PBEsol on rescaled r2SCAN geometries run on tungsten carbide (space group #187), free-standing (0001) slab, 0.71 nm thick,, 5 atomic layers, both faces W-terminated, with 6.8 F atoms/nm² adsorbed in an ordered layer on the top face (remark: this method missed its lab check on elements' work functions) finished: work function Φ averaged over both faces = 4.51 eV
LAK on r2SCAN geometries run on amorphous In-Ga-Zn-O (In:Ga:Zn = 2:1:3), In atom (bonded to 6 O; 3.97 Å from the defect) at an O vacancy holding one H (charge +1; as H on metal; the missing O was bonded to 2 In and 1 Ga; nearest metals In at 2.1 Å, In at 2.3 Å, Ga at 2.7 Å, Zn at 3.0 Å and Ga at 3.2 Å) (remark: such values missed their lab check, which had only other elements; a learned potential made the glass; includes a lasting rearrangement of the glass) finished: ¹¹⁵In quadrupole coupling C_Q (eQV_zz/h) = 358 MHz
r2SCAN+rVV10//rev-vdW-DF2 run on Langmuir–Hinshelwood step Si2H6* + F* → SiH3SiH2* + HF* on the (321) surface of Mo precovered with 10.8 F per nm², 1.11 nm² cell (remark: not checked against measurements; an adsorbate has partly split; an adsorbed state may be short-lived; it may split as it lands) finished: reaction energy with each species adsorbed separately = 1.00 eV
r2SCAN+rVV10//rev-vdW-DF2 run on Cl transfer from adsorbed SiHCl3 to the surface, leaving adsorbed SiHCl2, on Si-terminated C54-TiSi2(111) already bearing 3.7 N(CH3)2 per square nanometer, 1.36 nm² cell (remark: the same calculation in rev-vdW-DF2 missed its lab check on clean surfaces' barriers; the barrier may be too high, as the path starts above the reactants' lowest state; the surface itself rearranges; only an estimate, as no saddle converged) finished: forward barrier E_a,fwd, referenced to the adsorbed reactant = 1.15 eV, saddle-point energy with respect to the gaseous reactant = 0.75 eV